Task: estimate the r2SCAN+SOC result for the (1 0 0) facet of NbPt3 (Pmmn) (t_film = 9.1 Å).
Answer: theoretical band gap 0.00 eV

Task: estimate the HSE06 hybrid DFT result for a slab cut parallel to the (001) plane of ZrTa8Nb2 (~7 Å thick, indexed on the ordered crystal's axes, outermost Ta replaced by W).
Answer: theoretical band gap 0.00 eV